DFT results

Task: estimate the PBEsol result for a B-for-C substitution in hexagonal Ti4GaAlC2 [P-6m2] (1 out of 8).
Answer: DOS within ~0.4 eV of EF 0.414 states/eV per atom

Q: What does PET-OMat-S (machine-learned potential) give for a (001)-oriented surface of neighborite (NaMgF3) (film thickness 5.3 Å)?
A: The surface energy σ is 0.59 J/m2.

Task: estimate the RPBE result for a thin (100)-oriented layer of InSb (around 12 angstroms thick, outermost antimony swapped out for arsenic).
Answer: workfunction 4.07 eV

Task: estimate the PBE result for a neutral Mn interstitial in trigonal MnAs2O6 [P-31m] (27 atoms/cell).
Answer: theoretical energy separation between the highest filled and lowest empty states 0.000 eV

Q: What does PBE give for a neutral Ga vacancy in orthorhombic GaAl2NAs2 [Imm2] (30 atoms/cell)?
A: The mean outward displacement of first-shell atoms from the defect site is 0.443 Å and the maximum atomic displacement in the host lattice is 0.950 Å.

Task: estimate the HSE06@PBE result for a neutral Se-on-Te antisite (next to 2 Bi and 1 Sb) in BiSb3Se3Te3 [Pm] (40-atom cell).
Answer: theoretical widest band gap in the vicinity of the Fermi level 0.403 eV and theoretical energy separation between the highest filled and lowest empty states 0.403 eV

Q: What does MACE-MPA-0 (machine-learned potential) give for a tetragonal TaRu2Al(110) slab [P4/mmm] (film thickness 4.4 Å)?
A: The surface energy σ is 2.22 J/m2.

Q: What does PW91 give for a neutral O vacancy (site 3 of 4) in monoclinic LaYNb2O8 [C2] (24 atoms/cell)?
A: The theoretical widest band gap in the vicinity of the Fermi level is 2.720 eV and the theoretical energy separation between the highest filled and lowest empty states is 0.914 eV.